[r2SCAN-D4//ωB97X-D3(BJ)] ionizing collision of an electron with a free LuCl₃ molecule producing LuCl₂ + Cl⁺ + 2e (remark: not checked against measurements): thermodynamic threshold energy at 0 K = 18.25 eV
[PBE0-D3(BJ)//ωB97X-D3(BJ)] ionizing collision of an electron with a free AlClBr₂ molecule producing AlBr₂ + Cl⁺ + 2e (remark: not checked against measurements): thermodynamic threshold energy at 0 K = 17.72 eV